Calculated properties

NbCrC2 (11-20) (space group P-6m2), 7.3 Å thick film
functional: r2SCAN
remark: doubtful
electronic DOS in a window of about ±0.2 eV centered on the Fermi energy: 0.746 states/eV per atom

Ga2Co (001) (space group P4/mmm), 5.7 Å thick film
functional: vdW-DF-cx
electronic DOS in a window of about ±0.2 eV centered on the Fermi energy: 0.775 states/eV per atom

MnSiSb2 (11-20) (space group P3m1), 5.9 Å thick film
functional: LDA
remark: doubtful
electronic DOS in a window of about ±0.2 eV centered on the Fermi energy: 0.339 states/eV per atom
electron spin polarization in an energy window around E_F: 46.96 %
largest local magnetic moment (spin contribution): 2.486 μ_B

AgCuIn4 (space group I422), (100) surface, 13.8 Å film
functional: r2SCAN
electronic DOS in a window of about ±0.2 eV centered on the Fermi energy: 0.423 states/eV per atom

Ru2CuAl6 (space group C2/m)
functional: WC
electronic DOS in a window of about ±0.2 eV centered on the Fermi energy: 0.210 states/eV per atom

NiLaMg2 (001) (space group Cmcm), 12.4 Å thick film
functional: LDA
electronic DOS in a window of about ±0.2 eV centered on the Fermi energy: 0.555 states/eV per atom

copper(II) oxide (CuO) (space group P42/mmc), (101)-oriented surface, 5.1 Å thick film
functional: PBE
electronic DOS in a window of about ±0.2 eV centered on the Fermi energy: 0.722 states/eV per atom

MoGe (space group P6/mmm)
functional: PBEsol
electronic DOS in a window of about ±0.2 eV centered on the Fermi energy: 0.608 states/eV per atom

NbSTe (space group R3m)
functional: rSCAN
electronic DOS in a window of about ±0.2 eV centered on the Fermi energy: 1.012 states/eV per atom
Fermi velocity averaged over the Fermi surface: 2.116 10⁵ m/s

ZnMg2Si2 (001) (space group P2/c), 6.7 Å thick film
functional: PBE
remark: doubtful
electronic DOS in a window of about ±0.2 eV centered on the Fermi energy: 0.244 states/eV per atom

Ga2RhRu (110) (space group Fm-3m), 4.2 Å thick film
functional: PBE
electronic DOS in a window of about ±0.2 eV centered on the Fermi energy: 1.229 states/eV per atom

SnPbTl2Te4 (100) (space group C2/m), 7.4 Å thick film
functional: LDA
electronic DOS in a window of about ±0.2 eV centered on the Fermi energy: 0.742 states/eV per atom